Computed values

According to r²SCAN+rVV10, the band of the O-H stretch of hydrogen-bonded OH bonded to Hf and Si (mixed with the O-H stretch of hydrogen-bonded OH bonded to Si; one mode per cell) at the reacting site after the step O-HfI3* + H2O → O-HfI2(OH)* + HI (earlier: HfI4 binds at O-H and loses I as HI) on α-cristobalite SiO2(101) slab bearing 4.9 single silanols (≡Si-OH) per square nanometer of surface (cell area 1.6 nm²) (remark: the product may have lower forms) has a mean length of the bonds involved in the stretch of 0.980 Å, a longitudinal Cartesian force constant between the bonded atoms of 42.1 eV/Å², an assigned motion's contribution to the vibrational band of 72 % and a length of the H···O hydrogen bond of 2.10 Å.